First-principles data

Calculations on NiWF6 in R-3 with PBEsol+SOC yield a max. atomic spin moment ms of 1.358 μ_B and a maximum absolute local orbital moment of 0.291 μ_B.
Calculations on Cs₂NiF₅ in P4/mmm, #123 (-3.6% [001] uniaxial strain) with PBEsol+SOC yield a max. atomic spin moment ms of 0.552 μ_B and a maximum absolute local orbital moment of 0.010 μ_B.
With optB86b-vdW+U, we obtain for Ag₂CrInO₄ in C2/m, #12 (remark: not the ground state) a max. atomic spin moment ms of 2.931 μ_B.
With GGA-PBEsol, we obtain for rhombohedral BiFeO₃ (biaxially strained by -3% in the (0001) plane) a max. atomic spin moment ms of 3.459 μ_B, an E_strained − E_unstrained of 21.82 meV per atom and a mean in-plane stress σ∥ (positive = tensile) of -9.825 GPa. As measured, unstrained BiFeO3 (R3c) has an ordered moment of 3.75 μB (for Fe).
With DFT-LDA, we obtain for V₆CuAu in Pm3̄, #200 a max. atomic spin moment ms of 0.000 μ_B.
With HSE, we obtain for Rb2CrBr4 in I4/mmm a max. atomic spin moment ms of 3.727 μ_B.
With r²SCAN, we obtain for CuGeF₆ in P1̄, #2 (biaxially strained by -1% in the (001) plane) a max. atomic spin moment ms of 0.818 μ_B, an E_strained − E_unstrained of 0.356 meV per atom and a mean in-plane stress σ∥ (positive = tensile) of -0.521 GPa.
With HISS, we obtain for Mo₂O₂IBr₃ in P1, #1 (remark: doubtful) a max. atomic spin moment ms of 1.129 μ_B.